Calculated properties

With PBEsol, we obtain for Co3Mo2 in R-3m a magnetic moment of 0.69 Bohr magnetons per atom.
Calculations on AlCuTe2 in P42/m with HSE06 yield an electron band mass of 0.69 m_e.
With evGW0@r2SCAN, we obtain for Sr3GeO in Pnma (remark: doubtful: the k-mesh, or the interpolation on it, may be too coarse) a calculated Eg (direct) of 0.826 eV.
Calculations on Sn3As4 in P-43m (at a pressure of 3 GPa) with r2SCAN yield a directionally averaged hole effective mass (harmonic mean) of 0.352 m_e.
With HSE06, we obtain for Y3As2 in R-3m a mean atomic volume of 27.9 Å^3/atom.
Calculations on Ti8Sr5Ba3O24 in P4/mmm (ε_biax = +3% in the (110) plane) with PBEsol (remark: doubtful: the cell may not be fully relaxed) yield a total energy per atom referenced to zero strain of 23.03 meV/atom and a mean in-plane stress σ∥ (positive = tensile) of 9.953 GPa.
Calculations on Mo3WTa in Cm (ε_biax = -3.6% in the (001) plane) with PBEsol yield a mean atomic volume of 15.3 Å^3/atom.
Calculations on C18H4I4N4S4 in P-1 (at a pressure of 2 GPa) with HSE06+D3 yield a calculated Eg (direct) of 2.085 eV and a directionally averaged hole effective mass (harmonic mean) of 2.382 m_e.
With PBEsol, we obtain for Pt5ScSb in P4/mmm an electronic DOS in a window of about ±0.2 eV centered on the Fermi energy of 0.165 states/eV per atom.
With r2SCAN, we obtain for Al3NiPt2 in P-4m2 (at a pressure of 8 GPa) an electronic DOS in a window of about ±0.2 eV centered on the Fermi energy of 0.455 states/eV per atom.
Calculations on IrZr2Si2 in Immm with vdW-DF (remark: doubtful: the average over energy may be far from the value at the Fermi level itself, and can even change the other way) yield an electronic DOS in a window of about ±0.2 eV centered on the Fermi energy of 0.571 states/eV per atom.
Calculations on GaCuMn2 in P4/mmm with TM yield an electronic DOS in a window of about ±0.2 eV centered on the Fermi energy of 0.783 states/eV per atom, an average Fermi velocity of 2.981 10⁵ m/s, a spin polarisation in the vicinity of the Fermi level of -47.99 % and a largest on-site spin moment of 2.848 Bohr magnetons.